Within r2SCAN, orthorhombic ordered Sr0.5Ca0.5Zn5 [Pmmm] is found to have an elastic stiffness constant C11 of 157 GPa, an elastic stiffness constant C12 of 40.5 GPa, an elastic stiffness constant C13 of 37.2 GPa, an elastic stiffness constant C22 of 108 GPa, an elastic stiffness constant C23 of 45.7 GPa and an elastic stiffness constant C33 of 110 GPa.

Within r²SCAN+U, trigonal NaBaCrF6 [P312] is found to have a 300 K effective density of valence-band states N_V of 2.7e+21 per cm³, a valence-band separation E_v1 − E_v2 within the VBM spin channel of 0.00 eV and an energy separation between the spin-up and spin-down valence-band maxima of 2.31 eV.

Within r²SCAN+rVV10 shifted to the HSE06 gap, orthorhombic CsKPtBi2 [Pmma] is found to have a long-wavelength refractive index of 3.84, an optical permittivity ε_opt of 14.8, an optical constant n at 589 nm of 2.76, a Δn (long-wavelength limit) of 1.732, a birefringence (λ = 589 nm) of 0.705 and an absorption threshold for vertical transitions at α = 1 μm⁻¹ of 0.56 eV.

orthorhombic CsBeScSe3 [Cmcm] was studied in HSE06, where its calculated energy band gap equals 2.52 eV.

Within r2SCAN, orthorhombic Na2Ba4W2O11 [Amm2] is found to have a density-of-states mass of conduction electrons of 2.5 m_e, a CB effective density of states at 300 K of 1e+20 per cm³, a spacing of the two lowest CBs of 0.04 eV, a hole effective mass m_p* of 6.4 m_e, an effective hole mass for density of states calculations of 8.2 m_e and a 300 K effective density of valence-band states N_V of 5.8e+20 per cm³.

trigonal LaAcNi2Sb2 [P-3m1] was studied in r2SCAN, where its 450 nm reflectance equals 34 %, its 550 nm reflectance equals 41 %, its 633 nm reflectance equals 45 % and its 650 nm reflectance equals 46 %.

tetragonal Li2EuYF8 [I-4] was studied in r2SCAN, where its energy above the hull (EAH) equals 1 meV/atom, its atomization energy per atom equals 5.26 eV atom⁻¹ and its D_calc equals 4.62 g/cm3.

Within r²SCAN+rVV10, monoclinic TlSnAsSe3 [P2_1/m] is found to have an average volume per atom of 26.3 Å^3/atom.